Computed values

With HSE06@PBE, we obtain for monoclinic AgAsO2 (C2/m) a theoretical band gap of 3.01 eV.
With MACE-MPA-0 (machine-learned potential), we obtain for tetragonal TiCu2Al (P4/mmm) (remark: doubtful: it relaxed to a cell whose proportions differ from the given one's by over 8%) a shear modulus (Hill average) of 55.79 GPa, a Young's modulus (Hill average) of 144.6 GPa, an elastic constant C11 of 185.3 GPa, an elastic constant C12 of 107.7 GPa, an elastic constant C13 of 95.91 GPa and an elastic constant C33 of 124.9 GPa.
Calculations on tetragonal manganese(II) niobate (P42/mnm) (+0.8% [110] uniaxial strain) with GGA-PBEsol yield a net magnetic moment of 0.56 μB per atom.
Calculations on orthorhombic Hf2NbN3 (Immm) with GGA-PBEsol yield a density of states within about 0.2 eV of the Fermi level of 0.309 states/eV per atom.
Calculations on WSi2 (P6422) (on the lattice of TaSi2) with GGA-PBE yield a theoretical band gap of 0.00 eV. Experimentally, WSi2 (hexagonal, P6222) has a band gap of 0.4 eV (film, resistivity vs temperature).
With GGA-PBEsol, we obtain for KScZr2O6 (P4/mmm) (remark: doubtful) a hole mass (harmonic mean over directions) of 1.229 m_e.
With r²SCAN, we obtain for NaBaZrBiO6 (P4/nmm) (-0.5% uniaxial strain along [110]) (remark: doubtful) a hole mass (harmonic mean over directions) of 1.438 m_e.
Calculations on orthorhombic lead(II) zirconate (Amm2) (under biaxial strain of -1.6% in the (001) plane) with GGA-PBEsol yield a hole mass (harmonic mean over directions) of 0.556 m_e, an energy relative to the unstrained cell of 6.494 meV/atom and a mean in-plane stress, positive in tension of -4.317 GPa.